{"compound": "LuNiSi3", "space_group": "Cmmm", "system": "element: Ni", "method": "PBEsol, harmonic", "lowest zone-centre optic phonon wavenumber calculated with PBEsol (negative when imaginary) [cm⁻¹]": 80, "PBEsol maximum zone-center phonon frequency without the nonanalytic term [cm⁻¹]": 482, "PBEsol frequency of the softest cell-doubling mode (negative values denote imaginary modes) [cm⁻¹]": 50, "most negative phonon frequency (PBEsol, 0 if no imaginary modes) [cm⁻¹]": 0, "maximum phonon frequency (PBEsol) [cm⁻¹]": 482, "average phonon frequency (PBEsol) [cm⁻¹]": 250}
{"compound": "Li3CoN2", "space_group": "P-4m2", "method": "r2SCAN", "mean atomic volume [A^3/atom]": 8.8}
{"compound": "CaMg2Hg", "space_group": "Cmcm", "method": "r2SCAN", "formation energy per atom [eV per atom]": -0.33}
{"compound": "K3Na5Ti4O12", "space_group": "P1", "method": "r2SCAN+rVV10", "magnetization M [μB/atom]": 0.00}